GeSe₂ in non-crystalline form, reaction Se-Se + CH3OH → Se-OCH3 + H-Se of one molecule with one Se-Se bond, at one 2.38 Å bond picked for a low transition state, with the attacked Se bonded to 1 Ge and 1 Se, and the leaving Se to 1 Ge and 1 Se at an angle of 96° to the bond, with the molecule beside it, before it reacts
functional: r2SCAN+rVV10
remark: a learned potential made the glass
Bader charge of the attacked Se: -0.24 e
Bader charge of the leaving Se: -0.29 e
Bader charge of the molecule's O: -1.16 e
Bader charge of the transferred H: 0.59 e